First-principles data

[r2SCAN (VASP, relaxed, arrangements: 3)] elementary silicon diffusion step along the O–Si⁴⁺–O linkage in model A of the Si(110)–SiO2 boundary with -0.1% applied strain (around site 12, Si–O–Si = 131° and 129°): formation energy relative to the atom in crystalline Si = 3.81 eV
[HSE06] Ge hopping along Si⁰-Si³⁺-O at a Si(110)/SiO2 interface, model D (entry 14: Si-Si 2.34 Å, Si-O-Si 127°) at -0.1% strain: formation energy relative to the atom in crystalline Si = 3.68 eV
[HSE06] H hopping along As(for O)-Si⁴⁺-CH2(for O) in amorphous SiO2, model E (around 31: Si-O-Si 120° and 120°): formation energy relative to the atom in crystalline Si = -2.55 eV, migration barrier = 2.68 eV
[HSE06 (VASP, on relaxed structures, repeats: 2x1x1, spin orbit: False)] arsenic diffusion step along Si(2+)-O-Si(4+) at a rough SiO2-on-Si(001) interface (across 15, Si-O-Si angle 142 degrees): formation energy relative to the atom in crystalline Si = 1.67 eV
[HSE06] P hopping along O-Si⁴⁺-O at a Si(110)/SiO2 interface, model C (around 5: Si-O-Si 129° and 154°) at +2.4% strain: formation energy relative to the atom in crystalline Si = 2.94 eV, energy change in the hop = -0.510 eV
[r2SCAN (CP2K, relaxed, arrangements: 3, mesh basis: TZV2P)] C migration along O-Si⁴⁺-O at the Si(001)/SiO2 interface under +4.0% strain (model B, around site 32, Si-O-Si angles 157° and 152°): formation energy relative to the atom in crystalline Si = 3.53 eV
[HSE06 (VASP, on a learned potential's structure, mesh: 2)] Li migration along O-Si⁴⁺-O at the Si(001)/SiO2 interface under -1.5% strain (model B, around site 12, Si-O-Si angles 138° and 133°): formation energy relative to the atom in crystalline Si = -0.31 eV
[HSE06 (CP2K, on relaxed structures)] hop of one sulfur atom along the Si¹⁺–O–Si⁴⁺ linkage at the interface of (110)-oriented silicon with SiO2 (model C, crossing path 10, Si–O–Si angle of 135°): formation energy relative to the atom in crystalline Si = 0.87 eV
[HSE06 (CP2K, on relaxed structures, cutoff ry: 1200, force limit: 0.015)] B hop via O–Si⁴⁺–O in a-SiO2 (model B, site 1, θ(Si–O–Si) = 117°, 130°): formation energy relative to the atom in crystalline Si = 3.07 eV
[HSE06 (VASP, on relaxed structures, arrangements: 3)] Te diffusing in amorphous SiO2 by the As-Si(IV)-CH2 pathway with two O atoms replaced by As and CH2 (model E, around site no. 31, θ(Si-O-Si) = 120° and 120°): formation energy relative to the atom in crystalline Si = -1.74 eV
[HSE06 (VASP, on relaxed structures, arrangements: 3)] H hopping along P(for O)-Si⁴⁺-CH2(for O) in amorphous SiO2, model A (around 60: Si-O-Si 133° and 140°): formation energy relative to the atom in crystalline Si = -3.06 eV
[HSE06 (CP2K, on a learned potential's structure, auxiliary basis: admm-tz2p)] Te jump in a-SiO2 (model C, path O–Si⁴⁺–O, site 1, θ(Si–O–Si) = 109°, 131°): formation energy relative to the atom in crystalline Si = 0.23 eV